At the r2SCAN+rVV10 level, a tetragonal Y<sub>2</sub>BiO<sub>2</sub>(101)/hexagonal Zr<sub>3</sub>Al<sub>3</sub>C<sub>5</sub>(0001) junction shows a work of separation W<sub>sep</sub> of 1.52 J m-2, a shortest interatomic distance across the interface of 1.83 Å and a work function of Y<sub>2</sub>BiO<sub>2</sub> minus that of Zr<sub>3</sub>Al<sub>3</sub>C<sub>5</sub> of 0.89 eV.
According to r2SCAN, the V<sub>3</sub>B<sub>2</sub>–GaN(10-10) interface has an interface energy E<sub>int</sub> of 2.13 J m-2.
At the r2SCAN+rVV10 level, a cubic ScPt(110)/thortveitite-type In<sub>2</sub>Si<sub>2</sub>O<sub>7</sub>(110) junction (remark: this method failed a lab check: work of separation) shows a work of separation W<sub>sep</sub> of 2.40 J m-2.
According to r2SCAN+rVV10, Cmc21 Gd3GaO6(110) on Fdd2 Au2O3(010) has a work of separation W<sub>sep</sub> of 1.91 J m-2, a shortest interatomic distance across the interface of 1.98 Å and a dipole-induced potential shift at the interface of -1.45 eV.